Compound, Symmetry, Theory, Mean hole effective mass mh* [m₀]
ZnBe2Te3, P63mc, "r2SCAN, without spin-orbit coupling, averaged at 300 K", 0.67
PtAsP, P213, "r2SCAN+rVV10, without spin-orbit coupling, averaged at 300 K, over all directions", 0.23
Li5SbO5, C2/m, "r2SCAN, averaged at 300 K, over all directions", 4.20
Mg2GeS4, Pnma, "r2SCAN+rVV10, averaged at 300 K", 1.42
Hf3TeSe5, P31m, "r2SCAN+rVV10, without spin-orbit coupling, averaged at 300 K, over all directions", 0.36
AgCl, P4/nmm, "r2SCAN+rVV10, averaged at 300 K", 1.73
Sr4Sb2Se, I-42d, "r2SCAN+rVV10, without spin-orbit coupling, averaged at 300 K", 0.57
Ge2SeS, P21/m, "r2SCAN+D4, without spin-orbit coupling, averaged at 300 K, over all directions", 0.88
HgZnSiO4, I-4, "r2SCAN, averaged at 300 K, over all directions", 2.48
Ba2PbTiO6, Amm2, "r2SCAN, averaged at 300 K, over all directions", 0.92
Mg4SiN4, Cmcm, "r2SCAN, without spin-orbit coupling, averaged at 300 K, over all directions", 1.99
BiTa3O10, Pmm2, "r2SCAN, without spin-orbit coupling, averaged at 300 K, over all directions", 2.53
TiSnO3, P-31c, "r2SCAN, without spin-orbit coupling, averaged at 300 K, over all directions", 0.50
Pd2HfS6, P-3m1, "r2SCAN+rVV10, without spin-orbit coupling, averaged at 300 K, over all directions", 1.30
Sr2MgTeO6, R-3m, "r2SCAN, averaged at 300 K, over all directions", 2.35
Ca3Al2Ge3O12, Ia-3d, "r2SCAN, averaged at 300 K, over all directions", 7.48
HgCdAsBr, Pmma, "r2SCAN+rVV10, averaged at 300 K", 0.51
SrLu2H4O2, P-3m1, "r2SCAN, averaged at 300 K, over all directions", 1.35
NaAgAl2O4, P21, "r2SCAN+rVV10, averaged at 300 K", 5.44
Ca2InGa2GeSi2O12F, P21/m, "r2SCAN, averaged at 300 K, over all directions", 16.63
Zr3GeO8, I-42m, "r2SCAN, averaged at 300 K, over all directions", 2.64
BaCa2MgCd5AsP5, Cm, "r2SCAN, averaged at 300 K, over all directions", 0.47
Sr2OCl2, Ibam, "r2SCAN, averaged at 300 K, over all directions", 4.87
GaAlGeSiAs2, P63mc, "r2SCAN+rVV10, without spin-orbit coupling, averaged at 300 K, over all directions", 0.51